| Formula | Symmetry | Case | Method | Result |
|---|---|---|---|---|
| AsGaInP | P$\bar{4}$m2 | uniaxially strained by +1.5% along [001] | DFT (r2SCAN) | volume per atom 24.3 Å^3/atom |
| Cu$_{3}$La$_{2}$O$_{6}$Y | C2/m | - | hybrid DFT (HSE06) | theoretical density 5.282 g/cc; ⟨d$_{NN}$⟩ 1.960 angstrom; unit-cell parameter a 6.450 angstrom; unit-cell edge length b 11.17 angstrom; lattice parameter c 6.094 angstrom; conventional-cell β 110.7 deg |